Calculated properties

HSE06 + spin-orbit coupling gives holes in SnGa<sub>4</sub>O<sub>7</sub> (space group Pmn2<sub>1</sub>) a S at carrier concentration 1e+18 cm⁻³ and T = 600 K of 765 μV/K, a S at carrier concentration 1e+19 cm⁻³ and T = 600 K of 567 μV/K, a S at carrier concentration 1e+20 cm⁻³ and T = 600 K of 370 μV/K and a S at carrier concentration 1e+21 cm⁻³ and T = 600 K of 180 μV/K.

r2SCAN predicts that gamma-titanium monohydride (space group P4<sub>2</sub>/mmc) has a ΔE<sub>f</sub> of -0.42 eV/atom.

r2SCAN predicts that BaMo3O10 (space group P21/c) has a frequency of the strongest IR mode of 578 cm^-1, an IR intensity of the most intense mode of 4733 km/mol, an IR intensity summed over all modes of 15864 km/mol and a highest longitudinal-optic (LO) polar mode frequency of 1003 cm^-1.

HSE06 gives Hf<sub>2</sub>N<sub>2</sub>S (space group P-3m1) an optical permittivity ε<sub>opt</sub> of 7.42, an optical refractive index of 2.72, a birefringence δ of 0.026, a normal-incidence reflectivity from ε<sub>∞</sub> of 0.214 and an electronic polarizability α<sub>e</sub> of 11.6 Å³ per formula unit.

r2SCAN predicts that BaAl4O7 (space group Pmn21) has a highest electromechanical coupling k² in the thickness-shear mode of 5.3 %, a maximum effective transverse piezoelectric coefficient e<sub>31</sub>,f of 0.54 C m⁻² and a maximum energy harvesting figure of merit of 3.2 GPa.

r²SCAN + spin-orbit coupling predicts that electrons in Ba2MgP2 (space group Ibam) (remark: The undoped crystal's own electrons and holes change the coefficient by 10 μV/K or more up to 10¹⁸ per cm³ at 900 K, and the second set's often at heavier doping and lower temperature too. Those values hang on the gap, and on giving electrons and holes the same relaxation time. r2SCAN usually makes a gap too narrow. HSE06 gives these bands a gap of 1.27 eV) has a S at carrier concentration 1e+18 cm⁻³ and T = 300 K of -386 μV/K, a S at carrier concentration 1e+19 cm⁻³ and T = 300 K of -197 μV/K, a S at carrier concentration 1e+20 cm⁻³ and T = 300 K of -61 μV/K and a S at carrier concentration 1e+21 cm⁻³ and T = 300 K of -40 μV/K.

r2SCAN predicts that La<sub>2</sub>O<sub>4</sub> (space group C2/m) (temp. 300 K) has a phonon thermal conductivity along the a axis of 10 W m-1 K-1, a b-axis lattice thermal conductivity of 9.5 W m-1 K-1 and a κ<sub>L</sub>,c of 6.9 W m-1 K-1.

HSE06 gives ZnCuLaP<sub>2</sub> (space group P3m1) an optical permittivity ε<sub>opt</sub> of 14.0, an optical refractive index of 3.74, a birefringence δ of 0.228, a normal-incidence reflectivity from ε<sub>∞</sub> of 0.334 and an electronic polarizability α<sub>e</sub> of 18.7 Å³ per formula unit.

r²SCAN+rVV10 and r²SCAN predicts that ZnSr<sub>2</sub>P<sub>2</sub> (space group Cmc2<sub>1</sub>) (remark: signs depend on the cell's orientation) has an e<sub>15</sub> of -0.08 C m⁻², an e<sub>24</sub> of -0.68 C m⁻², an e<sub>31</sub> of 0.07 C m⁻², an e<sub>32</sub> of -1.26 C m⁻² and an e<sub>33</sub> of 0.93 C m⁻².

r2SCAN predicts that the Ta 4f core level of rock-salt TaC (space group Fm-3m) (reference: tantalum, in space group 229) has a binding energy relative to the Fermi level of 23.53 eV, a core-electron binding energy shift (ΔCEBE) of 1.93 eV, a core-level shift excluding final-state screening of 1.86 eV and a final-state contribution to the core-level shift of 0.07 eV.

r2SCAN gives SrSeF<sub>6</sub> (space group R-3m) (remark: has imaginary modes) an optical permittivity ε<sub>opt</sub> of 2.74, an optical refractive index of 1.65, a birefringence δ of 0.075, a normal-incidence reflectivity from ε<sub>∞</sub> of 0.061, an electronic polarizability α<sub>e</sub> of 9.44 Å³ per formula unit and a highest longitudinal-optic (LO) polar mode frequency of 542 cm^-1.

HSE06 + spin-orbit coupling gives HgTl<sub>2</sub>GeTe<sub>4</sub> (space group I-42m) a thermopower of the undoped material at 300 K assuming DOS-proportional scattering of -439 μV/K, a thermopower of the undoped material at 600 K assuming DOS-proportional scattering of -236 μV/K and a thermopower of the undoped material at 900 K assuming DOS-proportional scattering of -159 μV/K.

r2SCAN predicts that Y<sub>4</sub>Al<sub>2</sub>O<sub>9</sub> (yttrium aluminum monoclinic) (space group P2<sub>1</sub>/c) (temp. 300 K) has a cubic anharmonic force as a percentage of the harmonic force at classical thermal displacements of 14, a percentage contribution of four-phonon processes to the scattering of heat-carrying phonons of 10 and a percentage contribution of tunneling to thermal conductivity of 22.

HSE06 + spin-orbit coupling predicts that electrons in ZrAg<sub>4</sub>Se<sub>4</sub> (space group I-42m) has a S at carrier concentration 1e+18 cm⁻³ and T = 600 K of -451 μV/K, a S at carrier concentration 1e+19 cm⁻³ and T = 600 K of -258 μV/K and a S at carrier concentration 1e+20 cm⁻³ and T = 600 K of -97 μV/K.

r²SCAN and HSE06 predicts that α-europium(II) metaborate has a static dielectric constant ε<sub>0</sub> of 7.3.

r2SCAN predicts that ullmannite-type IrBiS has a frequency of the strongest IR mode of 167 cm^-1, an IR intensity of the most intense mode of 253 km/mol, an IR intensity summed over all modes of 522 km/mol and a highest longitudinal-optic (LO) polar mode frequency of 329 cm^-1.